Calculated properties

GGA-PBEsol gives CoNi<sub>2</sub> in C2/m, No. 12 (-1% uniaxial strain parallel to [010]) a mean density of states in a window of roughly ±0.2 eV centred on E<sub>F</sub> of 1.063 states/eV per atom, a spin polarization near the Fermi level of -71.01 %, a highest spin magnetic moment among all atomic sites of 1.657 μB, an energy relative to the unstrained structure of 0.646 meV atom⁻¹ and a σ<sub>uniaxial</sub> (tensile > 0) of -1.946 GPa.
r²SCAN+D3(BJ) predicts that Halon 1301 in Cmc2<sub>1</sub>, No. 36 has an E<sub>form</sub> of -1.45 eV/atom.
MACE-MPA-0 (machine-learned potential) predicts that FeAgCu<sub>2</sub> in I-4m2, No. 119 has a C<sub>44</sub> of 65.90 GPa, a Poisson's ratio (Voigt–Reuss–Hill average) of 0.355, a longitudinal wave velocity of the polycrystalline aggregate of 4.606 km s⁻¹, a transverse sound velocity v<sub>t</sub> of the polycrystalline aggregate of 2.184 km s⁻¹ and a θ<sub>D</sub>^el of 305.8 K.
r²SCAN predicts that Ti2P2O9 in P21/c (-0.8% uniaxial strain along [010]) (remark: doubtful) has a m<sub>h</sub>* (harmonic average over directions) of 5.298 mₑ.
HSE gives Li2MgI4 in Cmmm a mean atomic volume of 30.8 Å³/atom.
r²SCAN predicts that SrFeCr<sub>2</sub>O<sub>8</sub> in P-3m1, No. 164 has an E<sub>form</sub> of -2.13 eV/atom.
GGA-PBEsol gives La8P4Se2S in C2/m (-2.4% uniaxial strain along [010]) a mean density of states in a window of roughly ±0.4 eV centred on E<sub>F</sub> of 0.581 states/eV per atom, an energy relative to the unstrained structure of 8.731 meV atom⁻¹ and a σ<sub>uniaxial</sub> (tensile > 0) of -4.338 GPa.
M06-SX predicts that NbAg3 in P4/nmm has a calculated electronic band gap of 0.00 eV.